First-principles data

PET-MAD corrected by r2SCAN predicts that La3 Ni4 O2 P4 (space group I4/mmm) (temperature: 1200) has a spread in axial thermal expansivity (largest minus smallest) from 300 to 1200 K, by molecular dynamics with an interatomic potential corrected by density functional theory of 16.7 10⁻⁶/K.